Calculated properties

At the DFT-r2SCAN level, Ni2TaGa (space group Fm-3m) shows a mass density of 11.77 g/cm3, an energy above the lowest-energy combination of other phases of 37 meV atom⁻¹, an atomization energy per atom of 5.39 eV per atom and a DOS at the Fermi level of 0.48 per eV per atom.